Compound & Symmetry & Method & Remark & Result \\
\hline
eta-carbide-type Zn3Ti3O & - & r2SCAN meta-GGA & - & reflectivity (450 nm) 44 %; reflectivity (550 nm) 48 %; reflectivity (633 nm) 51 %; reflectivity (650 nm) 52 % \\
Y6PdSi2 & P-62m & r2SCAN meta-GGA & metallic, and in good metals electrons carry most of the heat & B/G ratio 2.14; longitudinal acoustic velocity 4.67 km s⁻¹; transverse sound velocity 2.50 km s⁻¹; average sound speed v_avg 2.80 km s⁻¹; Debye temperature T_D 283 K; minimum lattice thermal conductivity 0.62 W/m-K \\
BiAg2GeTe4 & No. 121 & r2SCAN+rVV10 & - & mean Bader effective charge Q_B of Ag 0.14 e; mean Bader effective charge Q_B of Bi 0.61 e; mean Bader effective charge Q_B of Ge 0.41 e; mean Bader effective charge Q_B of Te -0.33 e \\
PdInBi & Cmcm & r2SCAN+rVV10 & - & main component V_zz of the EFG tensor at Pd 3.25 ×10²¹ V/m²; electric field gradient asymmetry η at the palladium nucleus 0.24; Pd quadrupolar coupling magnitude 51.8 MHz; position of the highest-frequency peak in the palladium NQR spectrum 15.4 MHz; main component V_zz of the EFG tensor at In -5.87 ×10²¹ V/m²; electric field gradient asymmetry η at the indium nucleus 0.88 \\